Simulation summary

r²SCAN predicts that kesterite-type Cu₂MgSe₄Sn (remark: doubtful: the gap is so narrow that the bands may be inverted) has an orientationally averaged effective hole mass (harmonic average) of 0.222 mₑ.
LDA gives AuSbSn (space group F4̄3m, no. 216) a bulk modulus K of 81 GPa.